First-principles data

| Compound | Space group | Theory | Formation energy [eV per atom] | experimental value |
|---|---|---|---|---|
| FrLiZnS2 | I-4m2 | r2SCAN meta-GGA | -1.30 | - |
| NbRhZn | P63/mmc | r2SCAN meta-GGA | -0.41 | - |
| LaCuSnSe3 | Cmcm | r2SCAN+rVV10 | -1.11 | - |
| calcium tungstate | I41/amd | r2SCAN meta-GGA | -2.82 | CaWO4 (tetragonal, I41/a): formation enthalpy -1641 kJ/mol |
| Gd2O2Se | P63/mmc | r2SCAN meta-GGA | -3.33 | - |
| LiCmTe2 | R-3m | r2SCAN+rVV10 | -1.43 | - |
| Cs2NaVS4 | P21/m | r2SCAN+rVV10 | -1.40 | - |
| K3Eu(AsO4)2 | P21/m | r2SCAN meta-GGA | -2.10 | - |
| Ta8Nb2Pd | C2/m | r2SCAN meta-GGA | -0.07 | - |
| TiTaN2 | P4/mmm | r2SCAN meta-GGA | -1.50 | - |
| Y3Mg3CuAu2 | P-62m | r2SCAN meta-GGA | -0.57 | - |
| Fe2CoAl | Pmmm | r2SCAN meta-GGA | -0.21 | - |
| Zr3Co8Zn | R3m | r2SCAN meta-GGA | -0.20 | - |
| HfNb2Ge | Cmcm | r2SCAN meta-GGA | -0.49 | - |
| Tl2AgYBr6 | P21/c | r2SCAN+rVV10 | -1.33 | - |
| MnAl(HPO4)2(OH)·6H2O | P-1 | r2SCAN+U+rVV10 | -1.64 | - |